First-principles data

Within PBE0-D3(BJ)/SMD//B3LYP-D4, hydrolytic Si–N scission by liquid H2O in a Si(NHSiH$_{3}$)F$_{2}$-NHSiH$_{3}$ cluster representing silicon nitride (microsolvated by 3 additional waters, in pure water, associative channel) (remark: this method missed its lab check) is found to have a Gibbs energy of the product complex relative to the separated reactants (25 °C) of -19.0 kJ/mol.

the aqueous cleavage of the Si-Ge bond of SiF3-GeH3 (a cluster model of SiGe) by OH⁻ (3 further explicit waters, etchant at 1 mol/L, associative path) was studied in r2SCAN-D4/SMD//B3LYP-D4 (remark: this method missed its lab check), where its Gibbs energy of the product complex relative to the separated reactants (25 °C) equals -160.9 kJ/mol.

aqueous-phase scission of the germanium–oxygen bond in GeCl$_{2}$(OH)-OGeH$_{3}$ (a molecular model for GeO$_{2}$) by the HF$_{2}$⁻ ion (3 additional explicit water molecules, 1 M etchant, associative mechanism) was studied in PBE0-D3(BJ)/SMD//B3LYP-D4 (remark: this method missed its lab check), where its Gibbs energy of the product complex relative to the separated reactants (25 °C) equals 2.6 kJ/mol.

Within LC-ωPBE-D3(BJ)/SMD//B3LYP-D4, Si–N bond cleavage in Si(NH$_{2}$)$_{3}$-NHBH$_{2}$ (a cluster model of SiBN) by HF in aqueous solution (3 additional explicit water molecules, 1 M etchant, associative mechanism) (remark: this method missed its lab check) is found to have a Gibbs energy of the product complex relative to the separated reactants (25 °C) of -90.4 kJ/mol.

aqueous-phase scission of the boron–nitrogen bond in B(OH)$_{2}$-NHSiH$_{3}$ (a molecular model for SiBN) by the OH⁻ ion (3 additional explicit water molecules, 1 M etchant, associative mechanism) was studied in LC-ωPBE-D3(BJ)/SMD//B3LYP-D4 (remark: this method missed its lab check), where its Gibbs energy of the product complex relative to the separated reactants (25 °C) equals -14.5 kJ/mol.

H$_{3}$PO$_{4}$-induced splitting of Si(OH)$_{3}$-OSiH$_{3}$ (SiO$_{2}$ model cluster) at its Si–O bond with H$_{3}$O⁺ as co-reactant under aqueous conditions (associative route in 1 M pre-associated etchant with 3 extra explicit solvent waters) was studied in LC-ωPBE-D3(BJ)/SMD//B3LYP-D4 (remark: this method missed its lab check), where its Gibbs energy of the product complex relative to the separated reactants (25 °C) equals 27.2 kJ/mol.

Within LC-ωPBE-D3(BJ)/SMD//B3LYP-D4, the aqueous cleavage of the Sn-O bond of Sn(OH)3-OSn(OH)2CH3 (a cluster model of a tin-oxo resist) by HF with H3O⁺ (3 additional explicit water molecules, 1 M preassociated etchant, incoming ligand binds to the metal first) (remark: this method missed its lab check; includes the metal's uptake of water; the metal may hold too few waters; forms with a further bridge, which can be much lower, were left out) is found to have a Gibbs energy of the product complex relative to the separated reactants (25 °C) of -75.2 kJ/mol.

the aqueous cleavage of the Si-O bond of Si(NH2)3-OSiH3 (a cluster model of silicon oxynitride) by HF2⁻ (3 further explicit waters, etchant at 1 mol/L, associative path) was studied in ωB97M-V/C-PCM//B3LYP-D4 (remark: this method missed its lab check), where its Gibbs energy of the product complex relative to the separated reactants (25 °C) equals 4.2 kJ/mol.

Within r2SCAN-D4/SMD//B3LYP-D4, Si–Sn bond cleavage in SiF$_{3}$-SnH$_{3}$ (a cluster model of SiGeSn) by HF in aqueous solution (3 additional explicit water molecules, 1 M etchant, associative mechanism) (remark: this method missed its lab check) is found to have a Gibbs energy of the product complex relative to the separated reactants (25 °C) of -85.7 kJ/mol.

the aqueous cleavage of the Ge-Ge bond of Ge(GeH3)(OH)2-GeH3 (a cluster model of germanium) by OH⁻ with N(CH3)4⁺ (3 further explicit waters, etchant at 1 mol/L, its parts already together, associative path) was studied in r2SCAN-D4/SMD//B3LYP-D4 (remark: this method missed its lab check), where its Gibbs energy of the product complex relative to the separated reactants (25 °C) equals -8.6 kJ/mol.

Within r2SCAN-D4/SMD//B3LYP-D4, the aqueous cleavage of the Si-Sb bond of SiH2(OH)-SbH2 (a cluster model of antimony-doped silicon) by F⁻ (3 additional explicit water molecules, 1 M etchant, associative mechanism) (remark: this method missed its lab check) is found to have a Gibbs energy of the product complex relative to the separated reactants (25 °C) of -38.0 kJ/mol.

the reaction of OH⁻ with the cyclic Si(OH)$_{2}$O(SiH$_{2}$O) cluster in water (strained SiO$_{2}$ model, breaking the Si–O bond of Si(OH)$_{2}$-O) (3 additional explicit water molecules, 1 M etchant, associative mechanism) was studied in ωB97M-V/SMD//B3LYP-D4 (remark: this method missed its lab check), where its Gibbs energy of the product complex relative to the separated reactants (25 °C) equals -115.3 kJ/mol.

Within PBE0-D3(BJ)/SMD//B3LYP-D4, the aqueous cleavage of the Si-Si bond of SiH(OH)-SiH2 in the ring SiH(OH)(SiH2)4 (a cluster model of amorphous silicon) by HF2⁻ (3 additional explicit water molecules, 1 M etchant, associative mechanism) (remark: this method missed its lab check) is found to have a Gibbs energy of the product complex relative to the separated reactants (25 °C) of -80.3 kJ/mol.

Si–Si bond scission by HF$_{2}$⁻ in water for the silicon model cluster SiH(OH)$_{2}$–SiH$_{3}$ (3 additional explicit water molecules, 1 M etchant, associative mechanism) was studied in ωB97M-V/SMD//B3LYP-D4 (remark: this method missed its lab check), where its Gibbs energy of the product complex relative to the separated reactants (25 °C) equals -114.6 kJ/mol.

Within LC-ωPBE-D3(BJ)/SMD//B3LYP-D4, the aqueous cleavage of the Si-N bond of Si(NH2)3-NH2 (a cluster model of silicon nitride) by HO2⁻ (keeping its O-O bond) (3 additional explicit water molecules, 1 M etchant, associative mechanism) (remark: this method missed its lab check) is found to have a Gibbs energy of the product complex relative to the separated reactants (25 °C) of -29.5 kJ/mol.

Within PBE0-D3(BJ)/SMD//B3LYP-D4, Ge–Si bond oxidation in GeH(SiH$_{3}$)(OH)-SiH$_{3}$ (SiGe cluster model) by aqueous H$_{2}$O$_{2}$ (3 extra explicit H2O, [etchant] = 1 M, multistep oxidation pathway) (remark: this method missed its lab check) is found to have a Gibbs energy of the product complex relative to the separated reactants (25 °C) of -412.6 kJ/mol.

Within r2SCAN-D4/SMD//B3LYP-D4, In-O cleavage by HCl(aq) in a model of In silicate (cluster: [In(OH)$_{3}$-OSi(OH)$_{3}$]⁻) (3 additional explicit water molecules, 1 M preassociated etchant, incoming ligand binds to the metal first) (remark: this method missed its lab check; includes the metal's uptake of water; the metal may hold too few waters; forms with a further bridge, which can be much lower, were left out) is found to have a Gibbs energy of the product complex relative to the separated reactants (25 °C) of -65.7 kJ/mol.

Within PBE0-D3(BJ)/SMD//B3LYP-D4, the acidic hydrolysis of Si(NHSiH$_{3}$)(OSiH$_{3}$)(OH)-NHSiH$_{3}$ (a SiON cluster model) at the Si-N bond by H$_{3}$O⁺ in aqueous solution (3 additional explicit water molecules, 1 M etchant, associative mechanism) (remark: this method missed its lab check) is found to have a Gibbs energy of the product complex relative to the separated reactants (25 °C) of -27.2 kJ/mol.

Within r2SCAN-D4/SMD//B3LYP-D4, the splitting of Si(OH)$_{3}$-OSi(OH)$_{3}$ (SiO$_{2}$ model cluster) at the Si–O bond by H$_{2}$O$_{2}$ (its O–O bond remaining unbroken) under aqueous conditions (3 additional explicit water molecules, 1 M etchant, associative mechanism) (remark: this method missed its lab check) is found to have a Gibbs energy of the product complex relative to the separated reactants (25 °C) of 31.9 kJ/mol.

the aqueous cleavage of the Si-N bond of Si(OH)2F-NHSiH3 (a cluster model of silicon nitride) by H3PO4 (3 further explicit waters, etchant at 1 mol/L, associative path) was studied in LC-ωPBE-D3(BJ)/SMD//B3LYP-D4 (remark: this method missed its lab check), where its Gibbs energy of the product complex relative to the separated reactants (25 °C) equals -27.2 kJ/mol.

Within ωB97M-V/SMD//B3LYP-D4, Si–Si bond scission by OH⁻ in water for the silicon model cluster SiH$_{2}$(OH)–SiH$_{2}$OH (3 additional explicit water molecules, 1 M etchant, associative mechanism) (remark: this method missed its lab check) is found to have a Gibbs energy of the product complex relative to the separated reactants (25 °C) of -144.9 kJ/mol.

Within PBE0-D3(BJ)/SMD//B3LYP-D4, the aqueous cleavage of the Si-N bond of SiH(NH2)2-NHSiH3 (a cluster model of hydrogen-rich nitride or polysilazane) by F⁻ (3 additional explicit water molecules, 1 M etchant, associative mechanism) (remark: this method missed its lab check) is found to have a Gibbs energy of the product complex relative to the separated reactants (25 °C) of 3.8 kJ/mol.

the aqueous cleavage of the Si-Ge bond of SiF3-GeH3 (a cluster model of SiGe) by HF (3 further explicit waters, etchant at 1 mol/L, associative path) was studied in PBE0-D3(BJ)/SMD//B3LYP-D4 (remark: this method missed its lab check), where its Gibbs energy of the product complex relative to the separated reactants (25 °C) equals -69.1 kJ/mol.

Within ωB97M-V/C-PCM//B3LYP-D4, the aqueous cleavage of the Si-Si bond of Si(SiH3)(PH2)(OH)-SiH3 (a cluster model of silicon with phosphorus) by OH⁻ (3 additional explicit water molecules, 1 M etchant, associative mechanism) (remark: this method missed its lab check) is found to have a Gibbs energy of the product complex relative to the separated reactants (25 °C) of -108.3 kJ/mol.